Calculated properties

Se in place of Ge at the interface of NiGe(010) on Ge(001), 1.55×10¹⁴ per cm² | DFT (r2SCAN) (remark: the Fermi level reaches a band edge; an idealized interface; this method failed its lab check) | electron Schottky barrier height shift, doped minus undoped 0.00 eV
Sb in place of Si at the interface of Sc3Si5(11-20) on Si(001), 0.56×10¹⁴ per cm² | DFT (r2SCAN) (remark: the Fermi level reaches a band edge; an idealized interface; this method failed its lab check) | electron Schottky barrier height shift, doped minus undoped -0.01 eV
Ge→Sb substitution at the NiGe(212)/Ge(001) junction interface, 1.55 x 10^14 cm^-2 | hybrid DFT (HSE06) (remark: a coarse k-mesh; an idealized interface; the same calculation in r2SCAN failed its lab check) | electron Schottky barrier height shift, doped minus undoped -0.13 eV
substitutional Pt on the Ti site at the Ti₅Si₃(0001)/Si(111) interface, 0.49 x 10^14 cm^-2 | DFT (r2SCAN) (remark: another sort of site lies lower; an idealized interface; this method failed its lab check) | electron Schottky barrier height shift, doped minus undoped -0.02 eV
As_Si substitutional impurity at the CoSi₂(111)∥Si(111) interface, type-B orientation, 1.95 x 10^14 cm^-2 | DFT (r2SCAN) (remark: an idealized interface; this method failed its lab check) | electron Schottky barrier height shift, doped minus undoped -0.24 eV
Si→Ga substitution at the TiSi(010)/Si(110) junction interface, 0.8 x 10^14 cm^-2 | DFT (r2SCAN) (remark: an idealized interface; this method failed its lab check) | electron Schottky barrier height shift, doped minus undoped 0.05 eV
Sn in place of Ga at the interface of Pd(001) on GaAs(001), 0.78×10¹⁴ per cm² | DFT (r2SCAN) (remark: an idealized interface; this method failed its lab check on Si and Ge) | electron Schottky barrier height shift, doped minus undoped 0.00 eV
interfacial Se_P in TiN(001)/InP(001), 1.43 x 10^14 cm^-2 | hybrid DFT (HSE06) (remark: the Fermi level reaches a band edge; a coarse k-mesh; a lone dopant may differ; an idealized interface; the same calculation in r2SCAN failed its lab check on Si and Ge) | electron Schottky barrier height shift, doped minus undoped 0.25 eV